Calculated properties

At the r²SCAN+U level, Ca5Co2O12Sc2 [#5] shows a mean spins with what they induce (Co) of 1 μB.
At the DFT-HSE06 level, K2MgPuSe4 [#10] shows a calculated band gap of 1.48 eV.
According to DFT-r2SCAN, LaMgPdSi2 [#119] has a mean Bader charge (La) of 1.48 e, a mean Bader charge (Mg) of 1.58 e, a mean Bader charge (Pd) of -1.01 e and a mean Bader charge (Si) of -1.02 e.
According to DFT-HSE06, As4Na2SnZn3 [#8] has a calculated band gap of 0.27 eV.